| compound | system | theory | remark | result |
|---|---|---|---|---|
| two-atom system of uncharged Sc and Sn in free space | lowest electronic state found, classical scattering by the repulsive part of the potential, by centre-of-mass energy | scalar-relativistic CCSD(T) | not checked against measurements | momentum transfer cross-section σ_mt at a collision energy of 100 eV 4.68 Å²; momentum transfer cross-section σ_mt at a collision energy of 300 eV 2.77 Å²; momentum transfer cross-section σ_mt at a collision energy of 1000 eV 1.43 Å²; momentum transfer cross-section σ_mt at a collision energy of 3000 eV 0.723 Å² |
| two-atom system of uncharged V and La in free space | lowest electronic state found, classical scattering by the repulsive part of the potential, by centre-of-mass energy | scalar-relativistic ωB97M-V | not checked against measurements | momentum transfer cross-section σ_mt at a collision energy of 100 eV 4.33 Å²; momentum transfer cross-section σ_mt at a collision energy of 300 eV 2.74 Å²; momentum transfer cross-section σ_mt at a collision energy of 1000 eV 1.47 Å²; momentum transfer cross-section σ_mt at a collision energy of 3000 eV 0.773 Å² |
| two-atom system of uncharged Ti and As in free space | lowest electronic state found, classical scattering by the repulsive part of the potential, by centre-of-mass energy | scalar-relativistic r²SCAN | not checked against measurements | momentum transfer cross-section σ_mt at a collision energy of 100 eV 3.79 Å²; momentum transfer cross-section σ_mt at a collision energy of 300 eV 2.30 Å²; momentum transfer cross-section σ_mt at a collision energy of 1000 eV 1.15 Å²; momentum transfer cross-section σ_mt at a collision energy of 3000 eV 0.576 Å² |
| two-atom system of uncharged Mg and Zn in free space | lowest electronic state found, classical scattering by the repulsive part of the potential, by centre-of-mass energy | scalar-relativistic PBE0 | not checked against measurements | momentum transfer cross-section σ_mt at a collision energy of 100 eV 2.90 Å²; momentum transfer cross-section σ_mt at a collision energy of 300 eV 1.71 Å²; momentum transfer cross-section σ_mt at a collision energy of 1000 eV 0.821 Å²; momentum transfer cross-section σ_mt at a collision energy of 3000 eV 0.376 Å² |
| an isolated pair of neutral B and P atoms | lowest electronic state found, classical scattering by the repulsive part of the potential, by centre-of-mass energy | scalar-relativistic MP2 | not checked against measurements | momentum transfer cross-section σ_mt at a collision energy of 100 eV 1.77 Å²; momentum transfer cross-section σ_mt at a collision energy of 300 eV 0.859 Å²; momentum transfer cross-section σ_mt at a collision energy of 1000 eV 0.349 Å² |
| two-atom system of uncharged B and Ti in free space | lowest electronic state found, classical scattering by the repulsive part of the potential, by centre-of-mass energy | scalar-relativistic CCSD(T) | not checked against measurements; less sure, as one determinant describes the pair poorly | momentum transfer cross-section σ_mt at a collision energy of 100 eV 1.85 Å²; momentum transfer cross-section σ_mt at a collision energy of 300 eV 1.02 Å²; momentum transfer cross-section σ_mt at a collision energy of 1000 eV 0.419 Å²; momentum transfer cross-section σ_mt at a collision energy of 3000 eV 0.163 Å² |
| two-atom system of uncharged O and In in free space | lowest electronic state found, classical scattering by the repulsive part of the potential, by centre-of-mass energy | scalar-relativistic PBE0 | not checked against measurements | momentum transfer cross-section σ_mt at a collision energy of 100 eV 2.98 Å²; momentum transfer cross-section σ_mt at a collision energy of 300 eV 1.75 Å²; momentum transfer cross-section σ_mt at a collision energy of 1000 eV 0.873 Å²; momentum transfer cross-section σ_mt at a collision energy of 3000 eV 0.398 Å² |
| two-atom system of uncharged Sb and Te in free space | lowest electronic state found, classical scattering by the repulsive part of the potential, by centre-of-mass energy | scalar-relativistic Hartree-Fock | not checked against measurements | momentum transfer cross-section σ_mt at a collision energy of 100 eV 5.90 Å²; momentum transfer cross-section σ_mt at a collision energy of 300 eV 3.77 Å²; momentum transfer cross-section σ_mt at a collision energy of 1000 eV 2.15 Å²; momentum transfer cross-section σ_mt at a collision energy of 3000 eV 1.14 Å² |
| an isolated pair of neutral P and Zn atoms | lowest electronic state found, classical scattering by the repulsive part of the potential, by centre-of-mass energy | scalar-relativistic PBE0 | not checked against measurements | momentum transfer cross-section σ_mt at a collision energy of 100 eV 3.03 Å²; momentum transfer cross-section σ_mt at a collision energy of 300 eV 1.79 Å²; momentum transfer cross-section σ_mt at a collision energy of 1000 eV 0.931 Å²; momentum transfer cross-section σ_mt at a collision energy of 3000 eV 0.435 Å² |
| free pair of neutral chlorine atoms | lowest electronic state found, classical scattering by the repulsive part of the potential, by centre-of-mass energy | scalar-relativistic CCSD(T) | not checked against measurements; less sure, as one determinant describes the pair poorly | momentum transfer cross-section σ_mt at a collision energy of 3000 eV 0.357 Å² |
| two-atom system of uncharged Y and Hg in free space | lowest electronic state found, classical scattering by the repulsive part of the potential, by centre-of-mass energy | scalar-relativistic LDA | not checked against measurements | momentum transfer cross-section σ_mt at a collision energy of 100 eV 5.37 Å²; momentum transfer cross-section σ_mt at a collision energy of 300 eV 3.46 Å²; momentum transfer cross-section σ_mt at a collision energy of 1000 eV 2.00 Å²; momentum transfer cross-section σ_mt at a collision energy of 3000 eV 1.10 Å² |
| two-atom system of uncharged C and Pd in free space | lowest electronic state found, classical scattering by the repulsive part of the potential, by centre-of-mass energy | scalar-relativistic LDA | not checked against measurements | momentum transfer cross-section σ_mt at a collision energy of 100 eV 2.30 Å²; momentum transfer cross-section σ_mt at a collision energy of 300 eV 1.43 Å²; momentum transfer cross-section σ_mt at a collision energy of 1000 eV 0.704 Å²; momentum transfer cross-section σ_mt at a collision energy of 3000 eV 0.310 Å² |
| two-atom system of uncharged H and I in free space | lowest electronic state found, classical scattering by the repulsive part of the potential, by centre-of-mass energy | scalar-relativistic r²SCAN | not checked against measurements | momentum transfer cross-section σ_mt at a collision energy of 100 eV 1.23 Å²; momentum transfer cross-section σ_mt at a collision energy of 300 eV 0.569 Å²; momentum transfer cross-section σ_mt at a collision energy of 1000 eV 0.211 Å²; momentum transfer cross-section σ_mt at a collision energy of 3000 eV 0.0681 Å² |
| two-atom system of uncharged Tc and Hg in free space | lowest electronic state found, classical scattering by the repulsive part of the potential, by centre-of-mass energy | scalar-relativistic r²SCAN | not checked against measurements | momentum transfer cross-section σ_mt at a collision energy of 100 eV 5.47 Å²; momentum transfer cross-section σ_mt at a collision energy of 300 eV 3.52 Å²; momentum transfer cross-section σ_mt at a collision energy of 1000 eV 2.06 Å²; momentum transfer cross-section σ_mt at a collision energy of 3000 eV 1.16 Å² |
| two-atom system of uncharged H and Os in free space | lowest electronic state found, classical scattering by the repulsive part of the potential, by centre-of-mass energy | scalar-relativistic Hartree-Fock | not checked against measurements | momentum transfer cross-section σ_mt at a collision energy of 100 eV 1.19 Å²; momentum transfer cross-section σ_mt at a collision energy of 300 eV 0.592 Å²; momentum transfer cross-section σ_mt at a collision energy of 1000 eV 0.229 Å²; momentum transfer cross-section σ_mt at a collision energy of 3000 eV 0.0847 Å² |
| two-atom system of uncharged V and Nb in free space | lowest electronic state found, classical scattering by the repulsive part of the potential, by centre-of-mass energy | scalar-relativistic MP2 | not checked against measurements; far from CCSD(T), as second order isn't enough | momentum transfer cross-section σ_mt at a collision energy of 100 eV 3.53 Å² |
| two-atom system of uncharged N and Ar in free space | lowest electronic state found, classical scattering by the repulsive part of the potential, by centre-of-mass energy | scalar-relativistic CCSD(T) | not checked against measurements | momentum transfer cross-section σ_mt at a collision energy of 100 eV 2.06 Å²; momentum transfer cross-section σ_mt at a collision energy of 300 eV 1.18 Å²; momentum transfer cross-section σ_mt at a collision energy of 1000 eV 0.484 Å²; momentum transfer cross-section σ_mt at a collision energy of 3000 eV 0.189 Å² |
| an isolated pair of neutral B and Ge atoms | lowest electronic state found, classical scattering by the repulsive part of the potential, by centre-of-mass energy | scalar-relativistic ωB97M-V | not checked against measurements | momentum transfer cross-section σ_mt at a collision energy of 100 eV 2.07 Å²; momentum transfer cross-section σ_mt at a collision energy of 300 eV 1.11 Å²; momentum transfer cross-section σ_mt at a collision energy of 1000 eV 0.502 Å²; momentum transfer cross-section σ_mt at a collision energy of 3000 eV 0.200 Å² |
| two-atom system of uncharged Rh and Ag in free space | lowest electronic state found, classical scattering by the repulsive part of the potential, by centre-of-mass energy | scalar-relativistic PBE0 | not checked against measurements | momentum transfer cross-section σ_mt at a collision energy of 100 eV 4.97 Å²; momentum transfer cross-section σ_mt at a collision energy of 300 eV 3.19 Å²; momentum transfer cross-section σ_mt at a collision energy of 1000 eV 1.83 Å²; momentum transfer cross-section σ_mt at a collision energy of 3000 eV 1.02 Å² |
| two-atom system of uncharged Ru and Te in free space | lowest electronic state found, classical scattering by the repulsive part of the potential, by centre-of-mass energy | scalar-relativistic CCSD(T) | not checked against measurements | momentum transfer cross-section σ_mt at a collision energy of 100 eV 5.39 Å² |
| two-atom system of uncharged Ir and Hg in free space | lowest electronic state found, classical scattering by the repulsive part of the potential, by centre-of-mass energy | scalar-relativistic PBE0 | not checked against measurements | momentum transfer cross-section σ_mt at a collision energy of 100 eV 5.87 Å²; momentum transfer cross-section σ_mt at a collision energy of 300 eV 3.89 Å²; momentum transfer cross-section σ_mt at a collision energy of 1000 eV 2.31 Å²; momentum transfer cross-section σ_mt at a collision energy of 3000 eV 1.35 Å² |
| two-atom system of uncharged Se and Tl in free space | lowest electronic state found, classical scattering by the repulsive part of the potential, by centre-of-mass energy | scalar-relativistic r²SCAN | not checked against measurements | momentum transfer cross-section σ_mt at a collision energy of 100 eV 5.04 Å²; momentum transfer cross-section σ_mt at a collision energy of 300 eV 3.29 Å²; momentum transfer cross-section σ_mt at a collision energy of 1000 eV 1.89 Å²; momentum transfer cross-section σ_mt at a collision energy of 3000 eV 1.04 Å² |
| two-atom system of uncharged Cr and Mn in free space | lowest electronic state found, classical scattering by the repulsive part of the potential, by centre-of-mass energy | scalar-relativistic MP2 | not checked against measurements; less sure, as one determinant describes the pair poorly; far from CCSD(T), as second order isn't enough | momentum transfer cross-section σ_mt at a collision energy of 100 eV 2.77 Å²; momentum transfer cross-section σ_mt at a collision energy of 300 eV 1.77 Å²; momentum transfer cross-section σ_mt at a collision energy of 1000 eV 0.993 Å²; momentum transfer cross-section σ_mt at a collision energy of 3000 eV 0.511 Å² |
| an isolated pair of neutral Al and Rh atoms | lowest electronic state found, classical scattering by the repulsive part of the potential, by centre-of-mass energy | scalar-relativistic MP2 | not checked against measurements | momentum transfer cross-section σ_mt at a collision energy of 100 eV 3.55 Å²; momentum transfer cross-section σ_mt at a collision energy of 300 eV 2.18 Å²; momentum transfer cross-section σ_mt at a collision energy of 1000 eV 1.09 Å²; momentum transfer cross-section σ_mt at a collision energy of 3000 eV 0.522 Å² |